Calculated properties

When monoclinic CaFe<sub>2</sub>F<sub>10</sub> (No. 7) is calculated with r²SCAN+U, the bulk over shear modulus is 1.66, the longitudinal sound speed is 3.60 km/s, the transverse sound speed is 2.08 km/s, the mean sound speed is 2.31 km/s, the Debye temperature is 283 K and the minimum lattice thermal conductivity is 0.73 W/(m K). We ran DFT (r2SCAN) on Y2CoInC (P4/mmm) (remark: metallic, and in good metals electrons carry most of the heat) and found that its bulk over shear modulus is 1.71, its longitudinal sound speed is 5.22 km/s, its transverse sound speed is 2.99 km/s, its mean sound speed is 3.32 km/s, its Debye temperature is 368 K and its minimum lattice thermal conductivity is 0.86 W/(m K).